Calculated properties

compound	theory	DFT bandgap shift ΔEg on going to the rocksalt phase [eV]	relative volume change on going to the rocksalt phase [%]
zinc-blende InN	the relaxation of a second structure type (r2SCAN+rVV10)	0.47	-19.2